an O vacancy near the interface of amorphous HfO2 on amorphous SiO2 (2.0 Å into the amorphous HfO2 from interface 1) was studied in HSE06 (remark: one site in one model; a metastable level; the defect moves or rebonds away from this site; a nearby site is lower; a lower state of another sort isn't counted; a lower structure may be missing; this method missed its lab check), where its thermodynamic transition level ε(+2/+1) relative to the valence band maximum of amorphous HfO2 equals 4.36 eV.